DFT results

Q: What does r2SCAN give for BaMgAg2In2 [P-3m1]?
A: The formation energy is -0.34 eV per atom.

Task: estimate the r2SCAN result for FeCoP2 [Pmn2_1].
Answer: formation energy -0.48 eV per atom